Calculated properties

| Formula | Space group | System | Functional | Remark | Result |
|---|---|---|---|---|---|
| Cu₃Al₂ | R3̄m, #166 | - | DFT-PBEsol | - | volume 13.0 Å³/atom |
| AgF3 | Pnma | (100) surface, 8.6 Å film | DFT-r2SCAN | doubtful: it includes the strain energy of another functional's geometry | surface energy 0.42 J/m2 |
| Ca₂Ru₃O₈ | C2/m, #12 | neutral copper interstitial, 26-atom cell | DFT-r2SCAN | - | density of states within about 0.4 eV of the Fermi level 0.352 states/eV per atom; spin polarisation near the Fermi level -60.39 %; net spin moment of the cell 6.998 μB; largest spin moment on one atom 1.130 μB |
| Co₂NiAl₃ | P3m1, #156 | neutral antisite cobalt on the nickel sublattice, 54-atom cell, from the pure elements | DFT-PBEsol | - | defect formation energy 0.29 eV |
| Ge₃SiC | C2/m, #12 | neutral antisite carbon on the silicon sublattice, 30-atom cell, from the pure elements | DFT-HSE06 | doubtful: it includes the strain energy of another functional's geometry | defect formation energy 0.96 eV |
| Ba₄SiCl₄ | C2/m, #12 | potassium atom occupying a barium lattice site (next to 4 Cl and 2 Si), 1 in 12 | DFT-HSE06 | - | calculated widest gap near the Fermi level 0.515 eV; calculated gap between filled and empty levels 0.000 eV |
| UNi₄Al | F4̄3m, #216 | indium atom occupying an aluminum lattice site, 1 in 4 | DFT-r2SCAN | - | substitution energy 0.65 eV |
| ordered In₀.₃₇₅Ga₀.₂₅Al₀.₃₇₅As | P222, #16 | neutral indium vacancy defect (site 2 of 3), 32-atom cell, from the pure elements | MACE-MPA-0+D3(BJ) (machine-learned potential) | - | defect formation energy 2.36 eV |